r2SCAN+rVV10 run on silicon-rich amorphous SiN:H containing 13 at.% hydrogen (modeled as Si₅₂N₅₆H₁₆), reaction Si-Si + HCl → Si-Cl + H-Si of one molecule with one Si-Si bond, at one 2.6 Å bond picked for a low product, with the attacked Si bonded to 2 N and 2 Si, and the leaving Si to 1 N and 3 Si at angles of 109°, 112° and 126° to the bond, in the product (remark: the glass is a bond-switching model; the molecule splits at another bond first) finished: Si(attacked)–Si(leaving) distance = 3.25 Å, distance between the attacked Si and the Cl of the molecule = 2.19 Å, distance between the Cl of the molecule and the transferred H = 2.47 Å, interatomic distance between the departing Si and the migrating H = 1.51 Å